Computed values

## BaCoCm2O5 in Immm, #71
r2SCAN+U results
hole mass (along a): 3.5 m_e
hole mass (along c): 8.4 m_e
hole mass (along b): 23 m_e